DFT results

When an unsupported (001) nanosheet comprising 2 cationic layers of m-ZrO2 (P21/c) (with 2 × (O replaced by 2 F) on each face per 27 Å² cell) is calculated with LDA on r2SCAN+rVV10 geometries (remark: not checked against measurements; the bare film is only metastable), the energy change from the bare film (per O replaced by 2 F, taking up HF and giving off H2O, negative if favorable) is -2.548 eV. We ran r2SCAN+rVV10 on a free-standing (010) film of 6 cation layers cut from polar orthorhombic (Pca21) HfO2 (polar axis c, with 4 H2O taken up on each face per 26 Å² cell) (remark: this method missed its lab check; the bare film is only metastable) and found that its energy change from the bare film (per H2O taken up, negative if favorable) is -1.388 eV. We ran r2SCAN+rVV10 on a vacuum-separated Hf0.5Zr0.5O2 (001) slab containing 6 cation planes and constructed from the tetragonal structure (space group P42/nmc) (indexed on a 3.6 × 3.6 × 5.2 Å cell, Hf and Zr in alternate planes, with 1 × (O replaced by NH) on each face per 26 Å² cell) (remark: not checked against measurements; the bare film is only metastable; it may have no barrier to the lower form; only metastable) and found that its energy change from the bare film (per O replaced by NH, taking up NH3 and giving off H2O, negative if favorable) is 1.029 eV. We ran r2SCAN on r2SCAN+rVV10 geometries on a free-standing wurtzite (P6_3mc) ZnO(0001) slab with 6 cation layers (2×2 cell, with 1 × (Cl⁻ added on the positive face and H⁺ added on the negative face) per 36 Å² cell) (remark: not checked against measurements; unsure, as the film's gap is nearly or fully closed in r2SCAN+rVV10; includes the effect of the field from its faces' net charge; the bare film is only metastable) and found that its energy change from the bare film (per pair of charges put on the faces, taking up HCl, negative if favorable) is -4.608 eV.